First-principles data

| compound | symmetry | case | theory | remark | formation energy [eV] |
|---|---|---|---|---|---|
| In$_5$GaP$_3$As$_3$ | Pm | neutral gallium on the phosphorus site (site 2 of 3), 24-atom supercell, referenced to the pure elements | DFT-LDA | doubtful: it includes the strain energy of another functional's geometry | 1.65 |
| intermetallic TaMoCuAl$_8$ | Cm | neutral copper on the aluminum site (next to 7 Al, 3 Cu and 2 Mo), 33-atom supercell, referenced to the pure elements | SG4 | doubtful: it includes the strain energy of another functional's geometry | 0.42 |
| CaNi3Si2 | P6/mmm | neutral Si vacancy, 36-atom cell, from the pure elements | DFT (PBEsol) | - | 2.25 |
| Nb2Ti3C5 | C2/m | neutral H interstitial, 30-atom cell, from the pure elements | DFT-LDA | doubtful: it includes the strain energy of another functional's geometry | 0.71 |